Computed values

LAK on r2SCAN geometries gives a Ga atom (bonded to 5 O at 1.84 to 2.16 Å) in amorphous InGaZnO4 (defect-free, quenched sample 6) (remark: such values missed their lab check; a learned potential made the glass) a ⁷¹Ga quadrupolar coupling constant C_Q of -23.3 MHz.